Simulation summary

Formula	Symmetry	Case	Method	Remark	Result
Ti5Nb3	Pmm2, #25	-	DFT-r2SCAN	48% if the elements aren't told apart	percentage area of the main crystallographic form in the equilibrium habit 18 %
Y4ZrN5	Immm, #71	-	DFT-r2SCAN	100% if the elements aren't told apart	percentage area of the main crystallographic form in the equilibrium habit 66 %
Fe6CoSi	R3m	-	DFT-r2SCAN	37% if the elements aren't told apart	percentage area of the main crystallographic form in the equilibrium habit 21 %
Pt2Cu	C2/m, #12	-	DFT-r2SCAN	68% if the elements aren't told apart	percentage area of the main crystallographic form in the equilibrium habit 32 %
Sc5SiS4	I4/m, #87	-	r²SCAN+rVV10	93% if the elements aren't told apart	percentage area of the main crystallographic form in the equilibrium habit 59 %
MgZr2N3	Pnma	-	DFT-r2SCAN	88% if the elements aren't told apart	percentage area of the main crystallographic form in the equilibrium habit 54.2 %
Sc2HfN3	C2/m, #12	-	DFT-r2SCAN	100% if the elements aren't told apart	percentage area of the main crystallographic form in the equilibrium habit 67 %
InAl2P3	Cc	-	r²SCAN+rVV10	-	percentage area of the main crystallographic form in the equilibrium habit 32 %
Ta6Nb5Rh	Immm, #71	-	DFT-r2SCAN	67% if the elements aren't told apart	percentage area of the main crystallographic form in the equilibrium habit 40 %
LiSc2Te3	Immm, #71	-	DFT-r2SCAN	84% if the elements aren't told apart	percentage area of the main crystallographic form in the equilibrium habit 60 %
Ta3GaSi	Cmmm, #65	-	DFT-r2SCAN	50% if the elements aren't told apart	percentage area of the main crystallographic form in the equilibrium habit 28 %
Pd6Te	R-3m, #166	-	DFT-r2SCAN	37% if the elements aren't told apart	percentage area of the main crystallographic form in the equilibrium habit 24 %
Ti3NbIr2	P4/mmm	-	DFT-r2SCAN	58% if the elements aren't told apart	percentage area of the main crystallographic form in the equilibrium habit 30.1 %
CaLa3Te4	Cmmm, #65	-	r²SCAN+rVV10	100% if the elements aren't told apart	percentage area of the main crystallographic form in the equilibrium habit 68 %
DyHf4Ru5	R-3m, #166	-	DFT-r2SCAN	27% if the elements aren't told apart	percentage area of the main crystallographic form in the equilibrium habit 16 %
Sc4Zn3Al	R-3m, #166	-	DFT-r2SCAN	55% if the elements aren't told apart	percentage area of the main crystallographic form in the equilibrium habit 28 %
Y5Bi4Te	I4/m	-	r²SCAN+rVV10	100% if the elements aren't told apart	percentage area of the main crystallographic form in the equilibrium habit 67 %
Mn4FeGa	C2/m, #12	-	DFT-r2SCAN	53% if the elements aren't told apart	percentage area of the main crystallographic form in the equilibrium habit 28 %
Hf4BN3	C2/m, #12	-	DFT-r2SCAN	95% if the elements aren't told apart	percentage area of the main crystallographic form in the equilibrium habit 63 %
Zr3TiN4	Cmmm	-	DFT-r2SCAN	100% if the elements aren't told apart	percentage area of the main crystallographic form in the equilibrium habit 67 %
Cu2HgIn2S5	Cm, #8	-	r²SCAN+rVV10	42% if the elements aren't told apart	percentage area of the main crystallographic form in the equilibrium habit 21 %
Sc5As4S	Immm, #71	-	DFT-r2SCAN	100% if the elements aren't told apart	percentage area of the main crystallographic form in the equilibrium habit 67 %
Y4Sb3Se	Cmmm, #65	-	r²SCAN+rVV10	100% if the elements aren't told apart	percentage area of the main crystallographic form in the equilibrium habit 68 %
Y4Zn3Al	Pmmm, #47	-	DFT-r2SCAN	59% if the elements aren't told apart	percentage area of the main crystallographic form in the equilibrium habit 35 %
Nb2W5	R-3m	face: (0 1 14)	DFT-r2SCAN	58% if the elements aren't told apart	percentage area of the main crystallographic form in the equilibrium habit 30.2 %
Zr5TiN6	C2/m, #12	-	DFT-r2SCAN	100% if the elements aren't told apart	percentage area of the main crystallographic form in the equilibrium habit 67 %
Cu8Al3	C2/m, #12	-	r²SCAN+rVV10	71% if the elements aren't told apart	percentage area of the main crystallographic form in the equilibrium habit 36 %
Fe5IrSi2	P-4m2	-	DFT-r2SCAN	49% if the elements aren't told apart	percentage area of the main crystallographic form in the equilibrium habit 29 %
Au7Zn	C2/m	-	r²SCAN+rVV10	38% if the elements aren't told apart	percentage area of the main crystallographic form in the equilibrium habit 25 %
C4H4N8	P21/c, #14	-	DFT-r2SCAN	-	percentage area of the main crystallographic form in the equilibrium habit 64 %; elongation of the equilibrium crystal habit 1.09
ZrCo4Ga3	R-3m, #166	-	DFT-r2SCAN	92% if the elements aren't told apart	percentage area of the main crystallographic form in the equilibrium habit 48 %
Ti5Ir	Cmmm, #65	-	DFT-r2SCAN	48% if the elements aren't told apart	percentage area of the main crystallographic form in the equilibrium habit 37.2 %